Calculated properties

amorphous InGaZnO₄ surface with OH at an areal density of 6.9 nm⁻², surface In atom (bonded to 5 O; 4.2 Å below the adsorbate-free surface's top heavy atom) beside reacted SiCl4 (split into Cl3Si (on O) and Cl (on Ga)), coverage 0.86 per nm² by r²SCAN+rVV10 (remark: one small patch, and a learned potential made the glass; the surface is metastable, as it has a lower form; other products may be lower) -> shortest bond length In-O 2.06 Å, longest bond length In-O 2.43 Å